Calculated properties

Formula  System  Theory  Remark  Result
InGaZnO4 in a low-density amorphous state at 5.24 g/cm³  Ga atom (bonded to 4 O; 2.55 Å from the defect) at interstitial H (charge -1; as H on metal; nearest metals Ga at 1.6 Å, Ga at 1.8 Å, Ga at 2.6 Å, Zn at 2.7 Å and Zn at 3.4 Å)  r2SCAN  not checked against measurements; a learned potential made the glass; usually not the lowest form at this charge; without the cell's charged background, about 0.2 eV higher per unit of positive charge; with the core hole its sign may differ  initial-state Ga 1s core-level binding energy shift relative to the Ga average in the defect-free film -0.17 eV; ΔE_B(Ga 1s, initial state) with respect to the same site in the defect-free cell -0.01 eV
amorphous In-Ga-Zn oxide (In:Ga:Zn = 1:3:2)  Ga atom (with a share of the trapped electrons; neighbours O at 1.88, 1.89 and 1.90 Å; nearest metal Ga at 2.48 Å; 1.66 Å from the defect) at an O vacancy holding one H (charge -1; as H on metal; the missing O was bonded to 1 In and 2 Ga; nearest metals Ga at 1.5 Å, Ga at 1.7 Å, In at 2.7 Å, Zn at 3.1 Å and In at 3.5 Å)  r2SCAN  not checked against measurements; a learned potential made the glass; metals trap two of the electrons, and in HSE06 such forms are almost never as stable as charge +1; without the cell's charged background, about 0.2 eV higher per unit of positive charge; with the core hole its sign may differ  initial-state Ga 1s core-level binding energy shift relative to the Ga average in the defect-free film 0.10 eV; ΔE_B(Ga 1s, initial state) with respect to the same site in the defect-free cell -0.20 eV
amorphous Ga2O3 (a-Ga2O3)  Ga atom (bonded to 5 O; 2.69 Å from the defect) at an O vacancy (charge +2; the missing O was bonded to 3 Ga; nearest metals Ga at 2.2 Å, Ga at 2.3 Å, Ga at 2.7 Å, Ga at 3.3 Å and Ga at 3.8 Å)  r2SCAN  not checked against measurements; a learned potential made the glass; without the cell's charged background, about 0.2 eV higher per unit of positive charge; with the core hole its sign may differ  initial-state Ga 1s core-level binding energy shift relative to the Ga average in the defect-free film 0.51 eV; ΔE_B(Ga 1s, initial state) with respect to the same site in the defect-free cell 0.65 eV
amorphous InGaZnO_x (In/Ga/Zn molar ratio 4/1/1)  Ga atom (neighbours O at 1.79, 1.84, 1.85 and 1.92 Å; nearest metal In at 3.00 Å), pristine, quenched model 2  r2SCAN  not checked against measurements; a learned potential made the glass  initial-state Ga 1s core-level binding energy shift relative to the Ga average in the defect-free film -0.11 eV
amorphous ternary oxide containing gallium and zinc in a mole ratio of 1 to 1  Ga atom (bonded to 5 O; 3.71 Å from the defect) at interstitial H (charge -1; as a hydroxyl; nearest metals Ga at 2.4 Å, Ga at 2.5 Å, Zn at 2.5 Å, Ga at 2.7 Å and Ga at 2.9 Å)  r2SCAN  not checked against measurements; a learned potential made the glass; metals trap two of the electrons, and in HSE06 such forms are almost never as stable as charge +1; includes a lasting rearrangement of the glass; without the cell's charged background, about 0.2 eV higher per unit of positive charge; with the core hole its sign may differ  initial-state Ga 1s core-level binding energy shift relative to the Ga average in the defect-free film -0.53 eV; ΔE_B(Ga 1s, initial state) with respect to the same site in the defect-free cell 0.00 eV
amorphous ternary oxide containing indium and gallium in a mole ratio of 1 to 1  Ga atom (bonded to 5 O; 2.86 Å from the defect) at interstitial H (charge -1; as H on metal; nearest metals In at 1.8 Å, Ga at 2.3 Å, Ga at 2.9 Å, In at 3.0 Å and Ga at 3.2 Å)  r2SCAN  not checked against measurements; a learned potential made the glass; usually not the lowest form at this charge; without the cell's charged background, about 0.2 eV higher per unit of positive charge; with the core hole its sign may differ  initial-state Ga 1s core-level binding energy shift relative to the Ga average in the defect-free film -0.33 eV; ΔE_B(Ga 1s, initial state) with respect to the same site in the defect-free cell -0.03 eV
amorphous ternary oxide containing indium and gallium in a mole ratio of 3 to 1  Ga atom (bonded to 4 O; 3.77 Å from the defect) at an O vacancy holding one H (charge +1; as H on metal; the missing O was bonded to 2 In and 1 Ga; nearest metals Ga at 1.8 Å, In at 2.6 Å, In at 2.6 Å, Ga at 2.9 Å and In at 3.6 Å)  r2SCAN  not checked against measurements; a learned potential made the glass; without the cell's charged background, about 0.2 eV higher per unit of positive charge; with the core hole its sign may differ  initial-state Ga 1s core-level binding energy shift relative to the Ga average in the defect-free film -0.06 eV; ΔE_B(Ga 1s, initial state) with respect to the same site in the defect-free cell 0.02 eV
amorphous InGaZnO_x (In/Ga/Zn molar ratio 2/2/1)  Ga atom (bonded to 4 O; 3.01 Å from the defect) at interstitial H (charge -1; as H on metal; nearest metals In at 1.9 Å, In at 2.0 Å, Ga at 2.8 Å, Ga at 3.0 Å and In at 3.3 Å)  r2SCAN  not checked against measurements; a learned potential made the glass; usually not the lowest form at this charge; without the cell's charged background, about 0.2 eV higher per unit of positive charge; with the core hole its sign may differ  initial-state Ga 1s core-level binding energy shift relative to the Ga average in the defect-free film 0.03 eV; ΔE_B(Ga 1s, initial state) with respect to the same site in the defect-free cell -0.01 eV
amorphous InGaZnO_x (In/Ga/Zn molar ratio 2/1/1)  Ga atom (bonded to 6 O; 3.72 Å from the defect) at an O vacancy holding one H (charge +1; as H on metal; the missing O was bonded to 2 Ga and 1 Zn; nearest metals Ga at 1.9 Å, Zn at 1.9 Å, Ga at 2.4 Å, Ga at 2.4 Å and Ga at 3.4 Å)  r2SCAN  not checked against measurements; a learned potential made the glass; without the cell's charged background, about 0.2 eV higher per unit of positive charge; with the core hole its sign may differ  initial-state Ga 1s core-level binding energy shift relative to the Ga average in the defect-free film 0.09 eV; ΔE_B(Ga 1s, initial state) with respect to the same site in the defect-free cell 0.03 eV